DFT results

the gas-phase dissociative ionization e⁻ + AlI2 → AlI⁺ + I + 2 e⁻
functional: PBE0-D3(BJ)//ωB97X-D3(BJ)
remark: not checked against measurements
E_th (thermochemical, 0 K): 10.47 eV

gas-phase ion-pair formation e⁻ + HMe-amd → CH3NHCNCH3⁺ + CH3⁻ + e⁻, parent molecule: N,N'-dimethylacetamidine
functional: r²SCAN-D4//ωB97X-D3(BJ)
remark: not checked against measurements
E_th (thermochemical, 0 K): 9.43 eV

gas-phase DEA reaction SiFBrI + e⁻ → SiFI + Br⁻
functional: B2GP-PLYP-D3(BJ)//ωB97X-D3(BJ)
remark: not checked against measurements
E_th (thermochemical, 0 K): -1.06 eV

process e⁻ + Hf(OH)3 → Hf(OH)2 + OH⁻ (dissociative attachment, gas phase)
functional: B2GP-PLYP-D3(BJ)//ωB97X-D3(BJ)
remark: not checked against measurements
E_th (thermochemical, 0 K): 3.72 eV

gas-phase dissociative electron attachment e⁻ + AcOtBu → tBu + OAc⁻, parent molecule: tert-butyl acetate
functional: r²SCAN-D4//ωB97X-D3(BJ)
remark: not checked against measurements
E_th (thermochemical, 0 K): 0.30 eV

gas-phase DEA reaction B2Cl4 + e⁻ → BCl2BCl + Cl⁻, parent molecule: diboron tetrachloride
functional: PBE0-D3(BJ)//ωB97X-D3(BJ)
remark: not checked against measurements
E_th (thermochemical, 0 K): 1.12 eV

gas-phase dissociative ionization e⁻ + CF3CH=CHF → CF3CHCF⁺ (rearranged) + H + 2 e⁻, parent molecule: (E)-1,3,3,3-tetrafluoropropene
functional: CCSD(T)//ωB97X-D3(BJ)
E_th (thermochemical, 0 K): 11.95 eV

the gas-phase dissociative electron attachment e⁻ + Sn(OH)(dmap) → Sn(OH)⁻ + dmap, dmap: 1-dimethylamino-2-propoxo
functional: ωB97M-V//ωB97X-D3(BJ)
remark: not checked against measurements
E_th (thermochemical, 0 K): 3.39 eV